clean (0001) facet of Ru, reaction HfCl4 → HfCl3* + Cl* at a full inhibitor layer of iodoethane (bound by EtI → C2H4* + I* + ½ H2; 2.5 per nm²), less one molecule per cell,, 1.57 nm² cell by optB88-vdW//r2SCAN+rVV10 (remark: not checked against measurements; from a constrained structure, not a true saddle) => ΔETS (vs. separated reactants) -1.85 eV, transition-state energy relative to the adsorbed state 0.46 eV, TS energy on the inhibited surface relative to that on the uninhibited surface, each at its best site 0.40 eV
a-SiOC (9 at.% C, H-free, Si42C10O64 supercell), reaction Si-O + H2 → Si-H + H-O of one molecule with one Si-O bond, at one 1.67 Å bond picked for a low transition state, with the attacked Si bonded to 4 O, and the leaving O to 2 Si at an angle of 158° to the bond by r2SCAN on r2SCAN+rVV10 geometries (remark: barely checked against measurements; the glass is a bond-switching model; probably about 0.2 eV too low, to judge by coupled cluster on molecules) => TS energy (relative to the isolated molecule and bare glass) 1.56 eV, E_act with respect to the molecule's most favorable state next to the bond 1.60 eV
amorphous SiO2, reaction Si-O + H2S → Si-SH + H-O of one molecule with one Si-O bond, at one 1.63 Å bond picked for a low transition state, with the attacked Si bonded to 4 O, and the leaving O to 2 Si at an angle of 117° to the bond by r2SCAN+rVV10 (remark: barely checked against measurements; a learned potential made the glass; probably about 0.2 eV too low, to judge by coupled cluster on molecules) => TS energy (relative to the isolated molecule and bare glass) 1.10 eV, E_act with respect to the molecule's most favorable state next to the bond 1.38 eV
clean (100) surface of TiN, reaction TiCl4 → TiCl3* + Cl* at a full inhibitor layer of bis(dimethylamino)dimethylsilane (bound by SiMe2(NMe2)2 → SiC4H12N* + C2H6N*; 1.1 per nm²), 1.78 nm² cell by rev-vdW-DF2//r2SCAN+rVV10 (remark: not checked against measurements) => ΔETS (vs. separated reactants) -2.24 eV, transition-state energy relative to the adsorbed state 0.28 eV, TS energy on the inhibited surface relative to that on the uninhibited surface, each at its best site 0.38 eV, adsorbed-product state energy with respect to the isolated reactants -2.65 eV
amorphous Al2O3 with 7.2 OH/nm², reaction WOCl4 → WOCl3* + Cl* (with one of the surface's O pulled off it and onto the W in the product's settled form), 1.11 nm² cell by ωB97M-V//r2SCAN+rVV10 (remark: r2SCAN+rVV10 missed its lab check on barriers; a higher saddle may lie on the way; one patch of a glass that a learned potential made; other bonds change too; the slab has a lower form) => ΔETS (vs. separated reactants) -1.25 eV
amorphous HfO2 with 6.7 OH/nm², reaction O-[C3H9Si]* + Hf(MeCp)2Me(OMe) → O-Hf(MeCp)2(OMe)* + [C3H9Si]Me (Hf(MeCp)2Me(OMe) = methoxo(methyl)bis(methylcyclopentadienyl)hafnium) at a full inhibitor layer of (dimethylamino)trimethylsilane (bound by SiMe3(NMe2) + H* → SiC3H9* + C2H7N; 2.5 per nm²), 1.19 nm² cell by ωB97M-V//r2SCAN+rVV10 (remark: not checked against measurements; a higher saddle may lie on the way; a spectator ligand has slipped on or left its metal; an unconfirmed saddle; one patch of a glass that a learned potential made) => ΔETS (vs. separated reactants) 2.72 eV, transition-state energy relative to the adsorbed state 3.74 eV
OSG network (SiCOH) of composition Si27C18O45H54 with 1.5 silicon atoms per CH3 group, reaction Si-CH3 + HF → Si-F + CH4 of one molecule with one Si-CH3 bond, at one 1.84 Å bond picked for a low product, with the attacked Si bonded to 3 O and 1 C, and the leaving C to 3 H and 1 Si at angles of 107°, 112° and 113° to the bond by r2SCAN+rVV10 (remark: barely checked against measurements; the glass is a bond-switching model; probably about 0.2 eV too low, to judge by coupled cluster on molecules) => TS energy (relative to the isolated molecule and bare glass) 1.37 eV, E_act with respect to the molecule's most favorable state next to the bond 1.66 eV
clean (110) facet of W, reaction Hf(NMe2)4 → C8H23HfN4* + H* (by C-H scission; Hf(NMe2)4 = tetrakis(dimethylamido)hafnium) at a full inhibitor layer of trimethoxy(propyl)silane (bound by Si(nPr)(OMe)3 → SiC5H13O2* + CH2O* + ½ H2; 2.0 per nm²), less one molecule per cell,, 1.48 nm² cell by optB88-vdW//r2SCAN+rVV10 (remark: not checked against measurements; the reference layer relaxed to a lower form) => ΔETS (vs. separated reactants) -1.43 eV, transition-state energy relative to the adsorbed state 0.46 eV, TS energy on the inhibited surface relative to that on the uninhibited surface, each at its best site 1.49 eV, adsorbed-product state energy with respect to the isolated reactants -2.65 eV
amorphous Si3N4 surface with 4.3 NH2 nm⁻² and 4.3 NH nm⁻², reaction N-H* + HfCl4 → N-HfCl3* + HCl at a full inhibitor layer of dichlorodimethylsilane (bound by SiMe2Cl2 + H* → SiC2H6Cl* + HCl; 2.6 per nm²), 1.16 nm² cell by HSE06-D3(BJ)//r2SCAN+rVV10 (remark: not checked against measurements; its edge-sharing tetrahedra may be unusually reactive; one patch of a glass that a learned potential made; the slab has a lower form) => ΔETS (vs. separated reactants) 0.46 eV, transition-state energy relative to the adsorbed state 1.21 eV, TS energy on the inhibited surface relative to that on the uninhibited surface, each at its best site 1.95 eV, adsorbed-product state energy with respect to the isolated reactants -0.41 eV, energy of the separated products relative to the separated reactants -0.05 eV
amorphous MoO3 with 4.1 OH per nm² (a model of molybdenum's native oxide), reaction [C6H5N]H* + Hf(NMe2)4 → [C6H5N]Hf(NMe2)3* + HNMe2 (Hf(NMe2)4 = tetrakis(dimethylamido)hafnium) at a full inhibitor layer of aniline (bound by aniline + OH* → C6H6N* + H2O; 2.7 per nm²), less one molecule per cell,, 1.46 nm² cell by r2SCAN+rVV10 (remark: not checked against measurements; a higher saddle may lie on the way; a structure isn't fully relaxed; from a constrained structure, not a true saddle; its electronic state is in doubt; one patch of a glass that a learned potential made) => ΔETS (vs. separated reactants) -0.82 eV, transition-state energy relative to the adsorbed state 1.04 eV
amorphous Ta2O5 with 4.7 OH/nm², reaction O-H* + Ru(tmm)(CO)3 → O-Ru(CO)3(tmm·H)* (Ru(tmm)(CO)3 = tricarbonyl(trimethylenemethane)ruthenium) at a full inhibitor layer of bis(dimethylamino)dimethylsilane (bound by SiMe2(NMe2)2 + H* → SiC4H12N* + C2H7N; 3.1 per nm²), less one molecule per cell,, 1.27 nm² cell by rev-vdW-DF2//r2SCAN+rVV10 (remark: not checked against measurements; from a constrained structure, not a true saddle; one patch of a glass that a learned potential made; the slab has a lower form) => ΔETS (vs. separated reactants) 0.71 eV, transition-state energy relative to the adsorbed state 1.12 eV, TS energy on the inhibited surface relative to that on the uninhibited surface, each at its best site 0.38 eV